DFT results

Q: What does GGA-PBEsol give for Ir2/Al(111) (lowest-energy motif found, surface reactions not excluded) (remark: the same calculation in r2SCAN+rVV10 missed its lab check; it reacts with the surface, and a lower structure may well be missing)?
A: The binding energy per atom against isolated adatoms (positive if bound) is 0.39 eV, the energy per atom relative to the bulk metal is 0.43 eV and the binding energy per atom against free atoms (positive if bound) is 7.95 eV.